Computed values

- Li2HgSnS2Se2 [Fmm2]: HSE cell volume per atom 24.5 Å³ per atom